{"compound": "clean TiN(100)", "system": "F atom (in FS; bonded to S) of reacted SF4 (split into FS (on Ti) and 3 × F (on Ti)), surface coverage 0.86 nm⁻²", "method": "r2SCAN on r2SCAN+rVV10 geometries", "remark": "other products may be lower", "ground-state q_Bader(F) [e]": -0.66, "Q_Bader of F (final state, incl. core-hole charge) [e]": 0.00, "Bader electrons gained by the adsorbate upon core-hole creation (overestimates the charge transfer)": 0.75}